C9H12ClN3O4 (P-1) by r2SCAN+rVV10 → electron effective mass for density of states calculations 6.1 m_0, Nc at room temperature 3.7e+20 per cm³, E_CB2 − E_CB1 0.09 eV, effective mass of holes 7.9 m_0, hole density-of-states effective mass 9.9 m_0, valence band effective density of states Nv at room temperature 7.9e+20 per cm³
La2GdB10O19 (C2) by r2SCAN shifted to the HSE06 gap → n(0) 1.73, high-frequency dielectric constant ε∞ 2.99, index of refraction at 589 nm 1.75, optical birefringence (λ → ∞) 0.050, Δn(589 nm) 0.053, Abbe coefficient 53
PdSnSe (P2_13) by r²SCAN → Im ε_inter at ħω = 3 eV 17, Im ε_inter at ħω = 5 eV 7.3
Sc2Mn2GeSiC (Cm) by r²SCAN → ωp 2.22 eV, Fermi-surface rms average of vF 2.45 ×10⁵ m/s, ρλ 26.3 ×10⁻¹⁶ Ω m², lowest plasma frequency ωp 1.42 eV, ħω_p (max) 2.98 eV, figure of merit ρλ along the optimal transport axis 15.4 ×10⁻¹⁶ Ω m²
CdO (Pm-3m) by r²SCAN → formation energy from the elements -0.83 eV/atom [experimental value: CdO (NaCl structure, Fm-3m): formation enthalpy = -1.32 eV/atom]
CaLaCuS3 (Pnma) by HSE06 → calculated band gap 1.93 eV
TiTa5Mn4 (P4/mmm) by r²SCAN → Bader volume averaged over Ti sites 11.3 Å^3, Bader volume averaged over Ta sites 16.2 Å^3, Bader volume averaged over Mn sites 13.9 Å^3
LiBaMoN3 (Cmcm) by r²SCAN → energy above the hull (EAH) 29 meV per atom, cohesive energy 4.81 eV/atom, mass per unit volume 5.61 g cm⁻³
C6H15NO2 (P-1) by r2SCAN+rVV10 → energy above the hull (EAH) 46 meV per atom, cohesive energy 4.22 eV/atom, mass per unit volume 1.15 g cm⁻³
Cs2VI2Br4 (I4/mmm) by r2SCAN+U+rVV10 → magnitude of the V spin magnetic moment with spin-orbit coupling 1.15 μB, total spin magnetic moment with spin-orbit coupling 1.02 μB per formula unit
Ce2MnO2Te2 (C2/m) by HSE06 → calculated band gap 2.00 eV
FePd3 (P6_3/mmc) by r²SCAN → optical absorption per unit volume of a small spherical particle in water between 400 and 700 nm 12 μm²/μm³, optical absorption per unit volume of a small spherical particle in water between 700 and 1350 nm 3.5 μm²/μm³
CuGa2 (I4/mcm) by r²SCAN → Bader partial charge averaged over Cu sites -0.33 e, Bader partial charge averaged over Ga sites 0.17 e
ScCr2C2 (Fddd) by r²SCAN → Re(ε) at 633 nm 1.0, Im(ε) at 633 nm 16
Sc2Au2Sn (P4/mbm) by r²SCAN → Bader partial charge averaged over Sc sites 1.65 e, Bader partial charge averaged over Au sites -1.52 e, Bader partial charge averaged over Sn sites -0.26 e
Y2Pd4Ga3Ge (P-4m2) by r²SCAN → shear modulus of elasticity 30.9 GPa, E 85.3 GPa, ν 0.38, mass per unit volume 8.05 g cm⁻³, bulk modulus B 117 GPa, universal elastic anisotropy index 0.69